Calculated properties

According to rev-vdW-DF2, O diffusion into the Sc-terminated ScSi(010) surface (c < a < b axes, O loading 5.2 atoms/nm² (3 per cell), one atom—the most weakly bound—going from its preferred surface site to its preferred site ≤ 2.15 Å deep, rest of the layer on the surface) (remark: not checked against measurements) has a ZPE-uncorrected overall barrier of 0.92 eV, a ZPE-corrected barrier minus uncorrected barrier of -0.02 eV and an attempt frequency at 300 °C of 6e+12 s⁻¹. At the r²SCAN+rVV10 level, the reaction O-H* + O-BCl2* → (O)2BCl* + HCl (later ligand exchange; following O-H* + BCl3 → O-BCl2* + HCl; the grafted B is bonded to two O of the surface) on hydroxylated monoclinic HfO2(001), with 7.6 bridging OH per nm² (1.06 nm² cell) (remark: this method missed its lab check on barriers; a lower path may exist; the path ends above the lowest product, and the step's own rise may be far lower; the products lie above the transition state; the saddle covers only part of the step) shows an overall energy barrier including desorption (largest rise from any state to a subsequent one) of 1.76 eV. At the HSE06-D3(BJ)//r²SCAN+rVV10 level, the etch step (*O)3SiF + HF(g) + NH3(g) → (*O)2SiF2 + *OH + NH3(g) (HF breaking the Si-O back bond, with NH3 as the proton's relay) on a-SiO₂ with 4.1 OH/nm² (initial Si site coordination: 1 F at 1.59 Å + 3 O at 1.60/1.63/1.63 Å, A_cell = 1.45 nm²) (remark: r2SCAN+rVV10 missed its lab check on barriers; a better way to the gas may need less; one patch of a glass that a learned potential made; one site of one small amorphous model; the reference surface relaxed to a lower form; the surface is metastable, as it has a lower form) shows an overall barrier including desorption (largest rise from any state to a later one) of 0.75 eV. At the BEEF-vdW on rescaled rev-vdW-DF2 geometries level, O diffusion toward the bulk at the Ru(10-10) surface (3 O adatoms per cell (4.3 per nm²), the least tightly bound one going from its lowest-energy adsorbed state to its lowest-energy absorbed state up to 2.15 Å deep, the rest staying on the surface) (remark: not checked against measurements; the saddle leads to a state with another adatom moved) shows a ZPE-uncorrected overall barrier of 3.20 eV.